DFT results

When Ti adatom on free-standing single-layer hexagonal BN with a four-atom vacancy (one N plus its three nearest neighbours) whose 6 rim atoms are singly H-terminated (where it lands, in a periodic sheet of 74 atoms) is calculated with r2SCAN+rVV10, the HOMO energy relative to the vacuum level on the atom's side is -3.22 eV and the LUMO energy relative to the vacuum level on the atom's side is -1.87 eV. When one V atom on free-standing monolayer h-BN with a four-atom hole (one N and its three neighbours) (where it lands, in a periodic sheet of 68 atoms) is calculated with HSE06+rVV10 on r2SCAN+rVV10 geometries, the HOMO energy relative to the vacuum level on the atom's side is -6.22 eV and the LUMO energy relative to the vacuum level on the atom's side is -5.36 eV. When Au adatom on free-standing 1H-MoS2 monolayer with a MoS_3 vacancy cut from the upper face, one Mo removed with three of its S neighbours (where it lands from above, in a periodic sheet of 77 atoms) is calculated with r2SCAN+rVV10, the HOMO energy relative to the vacuum level on the atom's side is -5.71 eV and the LUMO energy relative to the vacuum level on the atom's side is -5.25 eV. We ran r2SCAN+rVV10 on single Li atom on freestanding pristine monolayer GaSe (where it lands, in a periodic sheet of 64 atoms) (remark: the spin state depends on the k-mesh) and found that its HOMO energy relative to the vacuum level on the atom's side is -3.21 eV and its LUMO energy relative to the vacuum level on the atom's side is -3.04 eV. When single Cr atom on free-standing monolayer 1H-MoS2 with a V_MoS6 vacancy complex (one Mo and its six S neighbours missing) (where it lands, in a periodic sheet of 74 atoms) is calculated with HSE06+rVV10 on r2SCAN+rVV10 geometries, the HOMO energy relative to the vacuum level on the atom's side is -6.07 eV and the LUMO energy relative to the vacuum level on the atom's side is -5.37 eV. We ran HSE06+rVV10 on r2SCAN+rVV10 geometries on free-standing monolayer 1H-WS2 with two neighbouring empty S columns (in a periodic sheet of 77 atoms) and found that its HOMO energy relative to the vacuum level is -6.12 eV and its LUMO energy relative to the vacuum level is -4.89 eV. We ran r2SCAN+rVV10 on Sb/1H-WS2 free-standing monolayer with one S2 double vacancy, both S atoms of a column removed (one Sb atom) (where it lands, in a periodic sheet of 79 atoms) and found that its HOMO energy relative to the vacuum level on the atom's side is -5.69 eV and its LUMO energy relative to the vacuum level on the atom's side is -5.34 eV. We ran HSE06+rVV10 on r2SCAN+rVV10 geometries on one Bi atom on a substrate-free 1H-MoSe2 single layer with an isolated Se vacancy in the upper atomic plane of Se (where it lands from above, in a periodic sheet of 80 atoms) and found that its HOMO energy relative to the vacuum level on the atom's side is -5.61 eV and its LUMO energy relative to the vacuum level on the atom's side is -4.97 eV.